Calculated properties

r2SCAN+rVV10 run on methyl-functionalized amorphous SiO2 (model of SiOCH) with 2.8 Si-CH3/nm² and 1.4 OH/nm², reaction O-H* + Si(OH)(OtBu)3 → O-Si(OH)(OtBu)2* + tBuOH (Si(OH)(OtBu)3 = tris(tert-butoxy)(hydroxy)silane), simulation cell cross-section 1.45 nm² (remark: this method missed its lab check on barriers; one patch of a glass that a learned potential made; the slab may have a lower form) finished: reaction barrier from the adsorbed state = 1.18 eV, E_TS − E(separated reactants) = 0.10 eV
r2SCAN+rVV10 run on H-passivated Si(100)-2×1 with each dimer atom bonded to one H, reaction Si-H* + GeH4 → Si-GeH3* + H2, simulation cell cross-section 1.18 nm² (remark: this method missed its lab check on barriers; a lower path may exist) finished: reaction barrier from the adsorbed state = 2.35 eV, E_TS − E(separated reactants) = 2.16 eV